Q: What does Boltzmann equation in r2SCAN, with Th's mass set to 40 give for monoclinic ThB2O5 (space group No. 15) (temperature: 300, mass of: Th, mass: 40.0)?
A: The orientation-averaged phonon thermal conductivity at 300 K from the Boltzmann transport equation using r²SCAN and a modified mass for one element is 2.39 W/(m K), the maximum directional κL at 300 K from the r2SCAN phonon Boltzmann transport equation with one element's mass modified is 2.97 W/(m K), the lattice thermal conductivity along the least conductive direction at 300 K (BTE, r2SCAN, one element's atomic mass modified) is 1.96 W/(m K), the lattice thermal conductivity anisotropy κ_max/κ_min at 300 K with one element's mass changed (BTE, r2SCAN) is 1.51, the direction-averaged κL at 300 K without isotope scattering (r2SCAN phonon BTE, modified atomic mass for one element) is 2.40 W/(m K) and the mean relative phonon linewidth at 300 K (BTE, r2SCAN, one element's mass changed) is 5.86 %.

Task: estimate the Boltzmann equation in r2SCAN, with Ba's mass set to 20 result for triclinic BaGa2SiS6 (space group No. 1) (temperature: 300, grain: 20, mass of: Ba, mass: 20.0).
Answer: orientation-averaged phonon thermal conductivity at 300 K from the Boltzmann transport equation using r²SCAN and a modified mass for one element 1.79 W/(m K), maximum directional κL at 300 K from the r2SCAN phonon Boltzmann transport equation with one element's mass modified 1.85 W/(m K), lattice thermal conductivity along the least conductive direction at 300 K (BTE, r2SCAN, one element's atomic mass modified) 1.68 W/(m K), lattice thermal conductivity anisotropy κ_max/κ_min at 300 K with one element's mass changed (BTE, r2SCAN) 1.10, direction-averaged κL at 300 K without isotope scattering (r2SCAN phonon BTE, modified atomic mass for one element) 1.81 W/(m K) and mean relative phonon linewidth at 300 K (BTE, r2SCAN, one element's mass changed) 1.82 %

Task: estimate the Boltzmann equation in r2SCAN, with Ba's mass set to 40.1 result for trigonal barium metaantimonate (BaSb2O6) (space group No. 162) (temperature: 300, mass of: Ba, mass: 40.1).
Answer: orientation-averaged phonon thermal conductivity at 300 K from the Boltzmann transport equation using r²SCAN and a modified mass for one element 10.09 W/(m K), maximum directional κL at 300 K from the r2SCAN phonon Boltzmann transport equation with one element's mass modified 12.90 W/(m K), lattice thermal conductivity along the least conductive direction at 300 K (BTE, r2SCAN, one element's atomic mass modified) 4.47 W/(m K), lattice thermal conductivity anisotropy κ_max/κ_min at 300 K with one element's mass changed (BTE, r2SCAN) 2.89, direction-averaged κL at 300 K without isotope scattering (r2SCAN phonon BTE, modified atomic mass for one element) 10.13 W/(m K) and mean relative phonon linewidth at 300 K (BTE, r2SCAN, one element's mass changed) 1.06 %

Q: What does Boltzmann equation in r2SCAN, with Ta's mass set to 112.4 give for sulvanite-type copper tantalum sulfide (temperature: 300, mass of: Ta, mass: 112.4)?
A: The orientation-averaged phonon thermal conductivity at 300 K from the Boltzmann transport equation using r²SCAN and a modified mass for one element is 4.67 W/(m K), the maximum directional κL at 300 K from the r2SCAN phonon Boltzmann transport equation with one element's mass modified is 4.67 W/(m K), the lattice thermal conductivity along the least conductive direction at 300 K (BTE, r2SCAN, one element's atomic mass modified) is 4.67 W/(m K), the lattice thermal conductivity anisotropy κ_max/κ_min at 300 K with one element's mass changed (BTE, r2SCAN) is 1.00, the direction-averaged κL at 300 K without isotope scattering (r2SCAN phonon BTE, modified atomic mass for one element) is 4.71 W/(m K) and the mean relative phonon linewidth at 300 K (BTE, r2SCAN, one element's mass changed) is 2.32 %.